Calculations on fcc Ru with GFN1-xTB (tight binding) yield an energy relative to hcp of 28.96 meV per atom.
With LDA, we obtain for bcc Fe in Im-3m, #229 (Fmmm symmetry prior to relaxation) (remark: doubtful: it includes the strain energy of another functional's geometry) an energy relative to hcp of 129.2 meV per atom.